Calculated properties

r²SCAN run on Zn2CdTe3 (space group Cmc2_1, no. 36) finished: hole effective mass (harmonic mean over directions) = 0.268 m0
PBEsol run on CsMnBiCl6 (space group P312) (remark: doubtful) finished: hole effective mass (harmonic mean over directions) = 4.354 m0
r²SCAN run on delafossite YCuO2 (space group R-3m), +3% biaxial strain in the (0001) plane (remark: doubtful) finished: hole effective mass (harmonic mean over directions) = 1.702 m0
PBEsol run on Sr3VN3 (space group Cmcm, no. 63) (remark: doubtful) finished: hole effective mass (harmonic mean over directions) = 1.975 m0
rev-vdW-DF2 run on Bi4Sc4Se8TeS3 (space group Pm, no. 6), lattice parameters set to Bi4As4Se8TeS3 values finished: hole effective mass (harmonic mean over directions) = 0.376 m0
LDA run on Pb2SnZnS4 (space group Pm), at 4 GPa finished: hole effective mass (harmonic mean over directions) = 0.445 m0
rVV10 run on CS2 (space group P4_2/mnm, no. 136) (remark: doubtful) finished: hole effective mass (harmonic mean over directions) = 1.073 m0
r²SCAN run on Ca2NbN3 (space group C2/c, no. 15) (remark: doubtful) finished: hole effective mass (harmonic mean over directions) = 2.190 m0
rVV10 run on GeBi2Te4 (space group R-3m, no. 166), (10-10) plane strained biaxially by -1% finished: hole effective mass (harmonic mean over directions) = 0.090 m0, strain energy = 1.371 meV per atom, ⟨σ_∥⟩ (tension positive) = -0.659 GPa
rVV10 run on Pb2H2Cl4 (space group P2_1/c, no. 14) finished: hole effective mass (harmonic mean over directions) = 1.160 m0, Hill shear modulus = 5.28 GPa, polycrystalline Young's modulus (Hill) = 14.13 GPa, Poisson's ratio (Hill) = 0.338
PBEsol run on Pb3CdS4 (space group R-3m), on the lattice of Pb3CdSe4 finished: hole effective mass (harmonic mean over directions) = 0.334 m0, elastic stiffness c11 = 42.06 GPa, elastic stiffness c12 = 51.38 GPa, elastic stiffness c13 = 24.60 GPa, elastic stiffness c33 = 68.41 GPa
SCAN+rVV10 run on MgCN2 (space group R-3m), -0.5% biaxial strain in the (11-20) plane finished: hole effective mass (harmonic mean over directions) = 1.170 m0
r²SCAN run on Sr3In2O6 (space group I4/mmm, no. 139), +1.5% equibiaxial strain in (001), other strain components zero finished: hole effective mass (harmonic mean over directions) = 0.891 m0, strain energy = 5.672 meV per atom, ⟨σ_∥⟩ (tension positive) = 4.000 GPa
LAK run on InGaO3 (space group Cmc2_1, no. 36), +2% equibiaxial strain in (010), other strain components zero finished: hole effective mass (harmonic mean over directions) = 1.859 m0
v2-sregTM run on wurtzite GaAs, [0001], [1-100] shear strain component = +1.8% finished: hole effective mass (harmonic mean over directions) = 0.140 m0, median energy of optical transitions = 3.900 eV [experimental value: unstrained GaAs (phase not stated): hole mass 0.082 m_e (4 K)]
r2SCAN+rVV10 run on CF3I (space group Cmce), at 0.5 GPa finished: hole effective mass (harmonic mean over directions) = 1.549 m0
BEEF-vdW run on corundum-type In2S3, [11-20], [1-100] shear strain component = +1.8% finished: hole effective mass (harmonic mean over directions) = 0.716 m0
optB88-vdW run on La2Y2O4I3Br (space group I4mm, no. 107) (remark: doubtful) finished: hole effective mass (harmonic mean over directions) = 0.741 m0
r2SCAN+D3(BJ) run on As4Te3S3 (space group Cm), +1.2% biaxial strain in the (001) plane finished: hole effective mass (harmonic mean over directions) = 0.766 m0, strain energy = 1.458 meV per atom, ⟨σ_∥⟩ (tension positive) = 0.784 GPa
rev-vdW-DF2 run on SrAt2 (space group P-3m1) finished: hole effective mass (harmonic mean over directions) = 0.514 m0, Hill shear modulus = 5.77 GPa, polycrystalline Young's modulus (Hill) = 14.79 GPa, elastic stiffness c11 = 22.37 GPa, elastic stiffness c12 = 6.49 GPa
PBEsol run on Ba2ScBiPb2O9 (space group Cmmm, no. 65) finished: hole effective mass (harmonic mean over directions) = 1.518 m0
LAK run on gahnite (ZnAl2O4), uniaxially strained by +0.5% along [110] (remark: doubtful) finished: hole effective mass (harmonic mean over directions) = 0.955 m0
TASK run on BaPdO3 (space group P63mc), on the lattice of CaPdO3 (remark: doubtful) finished: hole effective mass (harmonic mean over directions) = 3.343 m0
r2SCAN+D3(BJ) run on In2Ga4Te3S3 (space group Cm, no. 8) finished: hole effective mass (harmonic mean over directions) = 0.673 m0
r2SCAN+D3(BJ) run on C2N2S2Se (space group Pnma, no. 62), (001) plane strained biaxially by +2.4% finished: hole effective mass (harmonic mean over directions) = 2.441 m0, strain energy = 1.186 meV per atom, ⟨σ_∥⟩ (tension positive) = 0.414 GPa
rSCAN run on Ba2SOCl2 (space group C2, no. 5) (remark: doubtful) finished: hole effective mass (harmonic mean over directions) = 2.863 m0
HSE06 run on cubic SrTiO3 (space group Pm-3m) (remark: doubtful) finished: hole effective mass (harmonic mean over directions) = 1.100 m0
LDA run on cinnabar-type HgSe, pressure: 2 GPa finished: hole effective mass (harmonic mean over directions) = 0.476 m0 [experimental value: HgSe (zinc blende, F-43m) at ambient pressure: hole mass 0.78 m_e]
r²SCAN run on Lu2Cu2SrPbS6 (space group Amm2, no. 38), uniaxially strained by +0.75% along [100] (remark: doubtful) finished: hole effective mass (harmonic mean over directions) = 1.361 m0
PBEsol run on Cd2Pb3S3Se2 (space group Imm2, no. 44) finished: hole effective mass (harmonic mean over directions) = 1.637 m0
rev-vdW-DF2 run on NbF5 (space group P4/n, no. 85), pressure: 1.5 GPa (remark: doubtful) finished: hole effective mass (harmonic mean over directions) = 7.388 m0
HSE06 run on KPH (space group P1, no. 1), uniaxially strained by -1.5% along [100] (remark: doubtful) finished: hole effective mass (harmonic mean over directions) = 1.608 m0